We ran r2SCAN + a Boltzmann size-effect model on NiAl3 (space group Pnma, orthorhombic) ((101) top surface, current along [010], single crystal with fully diffuse surfaces) (remark: not checked against measurements; its bulk resistivity comes from a calculation that missed its lab check) and found that its line resistivity at 295 K (5 nm CD, aspect ratio 1) is 34.9 μΩ cm, its line resistivity at 295 K (10 nm CD, aspect ratio 1) is 23.4 μΩ cm and its line resistivity at 295 K (20 nm CD, aspect ratio 1) is 17.6 μΩ cm.
We ran PBEsol ΔSCF on r2SCAN+rVV10 geometries on a Co atom (bonded to 5 C and Co, and to 2 Al and Ru of the surface) of intact adsorbed dicobalt hexacarbonyl tert-butylacetylene on clean RuAl(110) (coverage 1.00 per nm²) (remark: its lab check passed, but had no case like this; its calibration, in a metal, may not carry over; at best metastable, as a reacted form is lower; less sure for a transition metal in a compound) and found that its Co 2p3/2 core-level binding energy relative to EF (calibrated against one experimental peak) is 779.16 eV.
When HF2⁻-induced Si–N scission of Si(NHSiH3)(OSiH3)(OH)-NHSiH3 (SiON cluster model) in water (3 further explicit waters, etchant at 1 mol/L, associative path) is calculated with ωB97M-V/SMD//B3LYP-D4 (remark: this method missed its lab check; ωB97M-V's Si-N barriers are far below those from measured etch rates), the Δ‡G at 25 °C (greatest increase from the reactants or any preceding local minimum) is 43.0 kJ mol⁻¹, the log₁₀(k_TST/s⁻¹) per bond (25 °C, [etchant] = 1 M) is 5.3 and the log_10 of the second-order transition-state theory rate constant per bond in M⁻¹ s⁻¹ (25 °C, dilute limit) is 5.3.
We ran DD-PBE0 on r2SCAN geometries on an extra Mg atom in amorphous LaAlO3 (charge 0, mean over cells' lowest sites) (remark: not checked against measurements; a learned potential made the glass; charge or spin leaves the guest in some cells) and found that its formation energy with μ_Mg set to the energy of an isolated Mg atom is -0.40 eV.
When gaseous c-C5HF7 (name: 1,3,3,4,4,5,5-heptafluorocyclopentene) is calculated with ωB97M-V//ωB97X-D3(BJ) (remark: not checked against measurements), the anion vertical detachment energy is 1.81 eV.
We ran transition-state theory on CCSD(T)//PBE0-D3(BJ) on the gas-phase reaction P(NEtMe)3 + H2O → P(NEtMe)2(OH) + HNEtMe (remark: not checked against measurements; the barrier from the reactants' complex may be much higher) and found that its common logarithm of the pseudo-unimolecular rate constant in s⁻¹ at 200 °C with the co-reactant at 100 Pa is -13.4, its common logarithm of the pseudo-unimolecular rate constant in s⁻¹ at 300 °C with the co-reactant at 100 Pa is -10.8 and its common logarithm of the pseudo-unimolecular rate constant in s⁻¹ at 400 °C with the co-reactant at 100 Pa is -8.9.
We ran r²SCAN on an O atom (bonded to 4 In at 2.09 to 2.22 Å) in amorphous In-Ga-Zn oxide (In:Ga:Zn = 10:1:1) (defect-free, quenched sample 2) (remark: such values missed their lab check; a learned potential made the glass) and found that its ¹⁷O C_Q is 1.73 MHz and its ηQ is 0.88.
We ran harmonic transition-state theory on rev-vdW-DF2 on the reaction ScBr* → Sc* + Br* on Al/Sc-terminated Al3Sc(111) precovered with 12.1 N per nm² (1.16 nm² cell) (remark: this method missed its lab check on clean surfaces' barriers; the surface itself rearranges; the layer rearranges into a higher form than its reference, and a lower one may exist; the layer has a lower arrangement that the search missed; the barrier may be too high, as the path starts above the reactants' lowest state; the saddle has no imaginary mode on a rigid slab; may include a further rebuilding of the surface) and found that its log10 of the forward rate constant in s⁻¹ at 200 °C is 2.4, its log10 of the forward rate constant in s⁻¹ at 300 °C is 4.1 and its log10 of the forward rate constant in s⁻¹ at 400 °C is 5.3.